* CrSn₂Se₄ (space group Pbam): DFT-r2SCAN calculated energy band gap 0.0 eV
* Y2NiAuAl4 (space group Amm2): DFT-r2SCAN (ρλ)_max (worst transport axis) 42.5 ×10⁻¹⁶ Ω m²
* MgAg₂Ga (space group P6₃/mmc): DFT-r2SCAN orbital-resolved DOS at E_F for Ag 4d (eV⁻¹ per Ag atom) 0.044, orbital-resolved DOS at E_F for Ga 4s (eV⁻¹ per Ga atom) 0.063, orbital-resolved DOS at E_F for Ga 4p (eV⁻¹ per Ga atom) 0.52
* AgZnFeF6 (space group P-31c): r2SCAN+U ΔE_f -2.3 eV atom⁻¹
* ScMgSn₃ (space group Pbcm): DFT-r2SCAN electric field gradient V_zz at Sc 0.50 ×10²¹ V/m², η of the EFG at Sc 0.71, magnitude of the Sc quadrupole coupling constant 2.68 MHz, highest ν_NQR(Sc) 0.544 MHz, electric field gradient V_zz at Mg 0.79 ×10²¹ V/m², η of the EFG at Mg 0.03
* TaVPt₁₄ (space group P4/mmm): DFT-r2SCAN minimum V–Pt interatomic distance 2.73 Å, shortest Pt–Pt distance 2.74 Å, minimum Ta–Pt interatomic distance 2.74 Å
* TiNiRhSn (space group I4̄m2): DFT-r2SCAN color coordinate L* 76, a* (CIELAB colour) 0.00, CIELAB b* -1, CIELAB chroma C* 1
* PbBrCl (space group Pnma): r2SCAN+rVV10 shear modulus of elasticity 15.8 GPa, Young's modulus 41.3 GPa, ν 0.31, density 6.58 g/cm³, bulk modulus B 35.6 GPa, universal anisotropy 0.55
* Sr4Tl2N (space group I41/amd): DFT-r2SCAN R(450 nm) 45 %, R(550 nm) 48 %, R(633 nm) 52 %, R(650 nm) 52 %
* Y2Au4Al3 (space group Cmce): DFT-r2SCAN 4d orbital population per Y atom (occupied states) 2.1, normalized first moment of the occupied Y 4d projected density of states about E_F -2.72 eV, 5d orbital population per Au atom (occupied states) 9.6, normalized first moment of the occupied Au 5d projected density of states about E_F -5.56 eV, 3p orbital population per Al atom (occupied states) 2.5, normalized first moment of the occupied Al 3p projected density of states about E_F -3.64 eV
* Tl5SbSe4 (space group C2/m): r2SCAN+rVV10 effective hole mass along the crystallographic c axis 0.13 m0, b-axis hole mass m_h,b 0.38 m0, hole effective mass perpendicular to the bc plane 2.5 m0
* Ni₃CrSe₂S₂ (space group Cmm2): r2SCAN + spin-orbit coupling m_orb(Cr) for M ∥ b 0.001 μB, Cr orbital moment for magnetization along the c axis 0.004 μB